First-principles data

[DFT-PBEsol] cubic zirconium nitride (ZrN) (No. 225), aluminum atoms randomly occupying zirconium lattice sites, 5.8 defects per 100 lattice sites, i.e. 12% of the Zr sublattice: shortest distance from Al to the nearest Al = 3.01 Å, shortest distance from Al to the nearest Zr = 3.06 Å, shortest distance from Al to the nearest N = 2.01 Å, shortest distance from Zr to the nearest Zr = 3.14 Å, shortest distance from Zr to the nearest N = 2.23 Å, shortest distance from N to the nearest N = 2.82 Å
[DFT-PBEsol] cubic lithium aluminide (LiAl) (No. 227), lithium atoms randomly occupying aluminum lattice sites, 6.2 defects per 100 lattice sites, i.e. 12% of the Al sublattice: shortest distance from Al to the nearest Al = 2.67 Å, shortest distance from Al to the nearest Li = 2.69 Å, shortest distance from Li to the nearest Li = 2.64 Å
[DFT-PBEsol] tetragonal ditungsten nitride (W2N) (No. 141), aluminum atoms randomly occupying tungsten lattice sites, 12.0 defects per 100 lattice sites, i.e. 18% of the W sublattice: shortest distance from Al to the nearest Al = 2.76 Å, shortest distance from Al to the nearest N = 1.94 Å, shortest distance from Al to the nearest W = 2.59 Å, shortest distance from N to the nearest N = 2.67 Å, shortest distance from N to the nearest W = 2.04 Å, shortest distance from W to the nearest W = 2.56 Å
[DFT-PBEsol] trigonal ditantalum nitride (Ta2N) (No. 164), aluminum atoms randomly occupying tantalum lattice sites, 6.1 defects per 100 lattice sites, i.e. 9% of the Ta sublattice: shortest distance from Al to the nearest Al = 2.73 Å, shortest distance from Al to the nearest N = 2.09 Å, shortest distance from Al to the nearest Ta = 2.79 Å, shortest distance from N to the nearest N = 2.82 Å, shortest distance from N to the nearest Ta = 2.12 Å, shortest distance from Ta to the nearest Ta = 2.87 Å
[DFT-PBEsol] orthorhombic AlZr (No. 63), random distribution of aluminum vacancies, 6.2 defects per 100 lattice sites, i.e. 12% of the Al sublattice: shortest distance from Al to the nearest Al = 2.53 Å, shortest distance from Al to the nearest Zr = 2.71 Å, shortest distance from Zr to the nearest Zr = 2.89 Å
[DFT-PBEsol] cubic molybdenum (Mo) (No. 229), aluminum atoms randomly occupying molybdenum lattice sites, c = 6.0/100 per lattice site: shortest distance from Al to the nearest Al = 2.72 Å, shortest distance from Al to the nearest Mo = 2.67 Å, shortest distance from Mo to the nearest Mo = 2.62 Å
[DFT-PBEsol] Ni5Al3 (Cmmm), randomly placed Al atoms on Ni sites, 6.2 per 100 lattice sites, or 10% of the Ni sites: shortest distance from Al to the nearest Al = 2.49 Å, shortest distance from Al to the nearest Ni = 2.28 Å, shortest distance from Ni to the nearest Ni = 2.43 Å
[DFT-PBEsol] cubic rhodium aluminide (RhAl) (No. 221), random distribution of aluminum vacancies, 6.1 defects per 100 lattice sites, i.e. 12% of the Al sublattice: shortest distance from Al to the nearest Al = 2.81 Å, shortest distance from Al to the nearest Rh = 2.45 Å, shortest distance from Rh to the nearest Rh = 2.58 Å
[DFT-PBEsol] cubic AlPt (No. 198), random distribution of aluminum vacancies, 6.2 defects per 100 lattice sites, i.e. 12% of the Al sublattice: shortest distance from Al to the nearest Al = 2.85 Å, shortest distance from Al to the nearest Pt = 2.47 Å, shortest distance from Pt to the nearest Pt = 2.79 Å